First-principles data

At the DFT (r2SCAN) level, W (space group Pm-3n) (A15 structure, in tension along [110], other stresses relaxed) (remark: past the first instability in r2SCAN) shows a frequency of the softest non-translational phonon mode in a small supercell under 17.5% tensile strain (negative values denote imaginary modes) of -1.57 THz. According to DFT (r2SCAN), GaSb (space group F-43m) (in shear on (001) along [110], other stresses relaxed) has a lowest phonon frequency at 24.5% shear strain (small-supercell wavevectors, translational modes excluded, negative if imaginary) of 1.49 THz. At the DFT (r2SCAN) level, Mo3Si (space group Pm-3n) (Cr3Si prototype, [110] tensile loading, all other stresses zero) (remark: past the first instability in r2SCAN) shows a frequency of the softest non-translational phonon mode in a small supercell under 20% tensile strain (negative values denote imaginary modes) of -1.54 THz. At the DFT (r2SCAN) level, Ru (space group P6_3/mmc) (under (11-20)[0001] shear, all other stress components relaxed) (remark: past the first instability in r2SCAN) shows a lowest phonon frequency at 14% shear strain (small-supercell wavevectors, translational modes excluded, negative if imaginary) of -3.44 THz.